First-principles data

Q: What does r2SCAN give for the (013) surface of LiBaCuS2 (Fddd)?
A: The surface energy is 0.5 J/m².

Q: What does r2SCAN+rVV10 give for a (114) slab of Bi2CuAc (I4/mmm, no. 139)?
A: The surface energy is 0.9 J/m².